Simulation summary

formula; system; method; remark; core-level In 3d binding-energy shift (relative to its element's mean in the defect-free film, mean over 6 sites where that is In) [eV]; core-level In 3d binding-energy shift (relative to its element's mean in the defect-free film, lowest of 6 sites where that is In) [eV]; core-level In 3d binding-energy shift (relative to its element's mean in the defect-free film, highest of 6 sites where that is In) [eV]; scatter (1σ) of the core-level In 3d binding-energy shift (over 6 sites where that is In) [eV]
InGaZnO4 in a low-density amorphous state at 5.53 g/cm³; nearest metal to an H on metal at an O vacancy holding two H (charge 0); LAK ΔSCF on r2SCAN geometries; "not checked against measurements; a learned potential made the glass; some sites aren't minima in HSE06"; 0.06; -0.18; 0.18; 0.13